Simulation summary

- Zn diffusion along the Σ13 (320)[001] symmetric tilt grain boundary in fcc Cu: PBEsol (remark: the same calculation in r2SCAN missed its lab check) segregation energy from the energetically most favorable site in bulk copper (negative if exothermic) -0.19 eV